Simulation summary

- amorphous Ga2O3 (a-Ga2O3), Ga atom (bonded to 4 O; to 5 O without the defect; 2.35 Å from the defect) at an O vacancy holding two H (charge +2; as one H on metal and a hydroxyl; the missing O was bonded to 4 Ga; nearest metals Ga at 1.8 Å, Ga at 2.1 Å, Ga at 2.2 Å, Ga at 2.4 Å and Ga at 3.3 Å): r²SCAN (remark: not checked against measurements; a learned potential made the glass; without the cell's charged background, about 0.2 eV higher per unit of positive charge; with the core hole its sign may differ) ΔEB(Ga 1s, initial state) with respect to the pristine-film Ga average 0.61 eV, ΔEB(Ga 1s, initial state) with respect to the same site in the defect-free cell 0.53 eV
- gaseous In(NH2)3, name: triamidoindium: ωB97M-V//ωB97X-D3(BJ) (remark: not checked against measurements) vertical ionization energy 9.12 eV, IP_ad 8.41 eV, adiabatic electron affinity 0.46 eV, vertical electron detachment energy of the anion 1.36 eV
- Pd(111) substrate with a pseudomorphic W coating: r²SCAN+rVV10 min(ε1, ε2) of the film vs its own bcc (110), tensile positive -13.0 %, algebraically larger principal epitaxial strain, with the film's own bcc (110) as the unstrained reference (tensile positive) 6.6 %, coherency strain relative to fcc (111) with the same volume per atom (tensile positive) -2.3 %
- molybdenite (MoS2) (space group P6_3/mmc, no. 194), Mg interstitial defect: HSE minimum Mg–S interatomic distance in charge state +2 2.48 Å, minimum Mg–S interatomic distance in charge state +1 2.48 Å, minimum Mg–S interatomic distance in charge state 0 2.47 Å
- the gas-phase dissociative ionization e⁻ + BH(PH3) → BH + PH3⁺ + 2 e⁻: ωB97M-V//ωB97X-D3(BJ) (remark: not checked against measurements) minimum energy thermochemically required for the reaction at 0 K 10.57 eV
- Pt(CH2CHCH2)* -> Pt(CH2CHCH)* + H* on PtSi(011) with Si termination, in the b < a < c setting: optB88-vdW//rev-vdW-DF2 (remark: the same calculation in rev-vdW-DF2 missed its lab check; the barrier may be too low, as DFT didn't follow the whole path) Ea from the adsorbed reactant 1.08 eV
- amorphous SiO2 with 4.1 Si-CH3 groups/nm², C atom (in a molecule with no bond to the surface; bonded to 3 H and N; one of 6 alike) of intact adsorbed ZrCp(NMe2)3, coverage 0.69 per nm²: HSE06 ΔSCF on r²SCAN+rVV10 geometries (remark: not checked against measurements; one small patch, and a learned potential made the glass) ΔBE(C 1s) relative to C bound to 3 H and N in CpZr(NMe2)3 vapor -0.83 eV
- 4H-CSi, Ge_{i} migration, path: the lowest for long-range travel within one plane, charge 0: r²SCAN (remark: a rival form or path lies close; not checked against measurements) activation volume for migration (positive when the barrier increases with pressure) -3.8 Å3, dE_m/dε for in-plane biaxial strain, (001) plane (ε > 0 in tension) 150 meV/%, min. dE_m/dε over orientations (uniaxial stress ∥ [100], tensile ε > 0) -58 meV/%, maximum strain derivative of the migration barrier over orientations, uniaxial stress along [100] (tensile strain positive) 211 meV/%
- surface-fluorinated monoclinic HfO2(-111) (F coverage: 18.3 atoms/nm²), ligand transfer F* + AlCl(CH3)2 → CH3* + AlFCl(CH3), which hands CH3 to a top Hf atom (originally bonded to 5 F and 3 O; already with 2 CH3 in place of as many F), 1.31 nm² cell: transition-state theory on r²SCAN+rVV10 (remark: this method missed its lab check on barriers; a higher saddle may lie on the way; a surface atom is also pulled from its site; the barrier may be largely the molecule's release from another site; the products lie above the transition state; the starting surface has a lower form; the surface is metastable, as it has a lower form) base-10 logarithm of the forward rate per unoccupied site in s⁻¹, from the gas at 1 Torr, 250 °C -2.2, base-10 logarithm of the forward rate per unoccupied site in s⁻¹, from the gas at 1 Torr, 350 °C -2.0, base-10 logarithm of the forward rate constant in s⁻¹ at 150 °C, with the adsorbed state as the initial state -5.6, base-10 logarithm of the forward rate constant in s⁻¹ at 250 °C, with the adsorbed state as the initial state -2.2, base-10 logarithm of the forward rate constant in s⁻¹ at 350 °C, with the adsorbed state as the initial state 0.1
- Ca substituting for Al at the (10-14) twin boundary in corundum Al2O3, charge -1, one solute atom per 0.67 nm²: r²SCAN (remark: not checked against measurements; no finite-size charge correction; the two grains differ in potential) E_seg at the most stable segregation site, relative to a substitutional site in bulk Al2O3 (negative if bound) -1.99 eV
- 2×1-reconstructed Si0.5Ge0.5(100) surface, one H on each dimer atom, after it has adsorbed 3.3 HCl per nm², 1.23 nm² cell: r²SCAN+rVV10 (remark: a rebuilt layer, which a real surface needn't reach; from a provisional projection; one random arrangement of the alloy) bond-averaged ICOHP before surface treatment for the surviving backbonds to Ge and Si of a surface Si atom to which the treatment attaches 1 H -5.41 eV, mean ICOHP of the retained back-bonds between surface Si bound to 1 newly introduced H and its Ge and Si neighbours, following modification -5.50 eV
- cubic O3Sc2, F-on-O substitution, charge +1: r²SCAN avg. Bader charge (2 Sc sites, 2.2 Å from defect center) 2.08 e, avg. Bader charge (2 Sc sites, 2.3 Å from defect center) 2.08 e, avg. Bader charge (5 O sites, 2.7 Å from defect center) -1.39 e, Bader charge on a single O atom at 3.1 Å from the defect centre -1.38 e, avg. Bader charge (3 O sites, 3.2 Å from defect center) -1.38 e, avg. Bader charge (2 O sites, 3.4 Å from defect center) -1.38 e
- bare amorphous InGaZnO4 substrate, Cl atom (bonded to Hf, and to Zn of the surface) of intact adsorbed HfCl4, coverage 0.86 per nm²: PBEsol ΔSCF on r²SCAN+rVV10 geometries (remark: its lab check passed, but had no case like this; one small patch, and a learned potential made the glass) Cl 2p3/2 binding energy (referenced to the vacuum level of the adsorbate-free surface, calibrated to one measured line) 204.93 eV
- Σ17 (223)[1-10] symmetric tilt grain boundary in L12 Al3Sc: r²SCAN distance from the centre of the largest interstitial void to the nearest atomic nucleus 2.30 Å
- tungstenite (S2W) (space group P6_3/mmc, no. 194), tungsten divacancy, 2H polytype, at the measured lattice, charge 0: r²SCAN (remark: such values missed their lab check, which had only other elements) S 2p binding energy shift relative to defect-free bulk in the initial-state approximation (single atom 4.1 Å from the defect centre) -0.51 eV, W 4f binding energy shift relative to defect-free bulk in the initial-state approximation (single atom 4.5 Å from the defect centre) 0.18 eV, W 4f binding energy shift relative to defect-free bulk in the initial-state approximation (single atom 4.6 Å from the defect centre) 0.14 eV, W 4f binding energy shift relative to defect-free bulk in the initial-state approximation (single atom 5.0 Å from the defect centre) 0.23 eV
- LaRu2Al2B (space group P4/mmm), r2SCAN structure: GGA-PBEsol mean Fermi velocity vF 4.40 ×10⁵ m/s